Calculated properties

Q: What does DD-RSH-CAM give for N on Se's site in γ-InSe [R3m] (on the 3a site with 3 In neighbours at a mean 2.65 Å)?
A: The r_min(N–In), charge state q = 0 is 2.15 Å, the Δr(N) from the lattice site, q = 0 is 0.73 Å, the r_min(N–In), charge state q = -1 is 2.09 Å and the Δr(N) from the lattice site, q = -1 is 0.50 Å.

Task: estimate the DD-RSH-CAM result for substitutional nitrogen on the arsenic site in zincblende indium arsenide [#216].
Answer: r_min(N–In), charge state q = 0 2.27 Å and Δr(N) from the lattice site, q = 0 0.01 Å